First-principles data

Crystal; Symmetry; Theory; Interband ε_2 at 3 eV; Interband ε_2 at 5 eV
CuMoTiZr; F-43m, No. 216; DFT (r2SCAN); 20; 9.9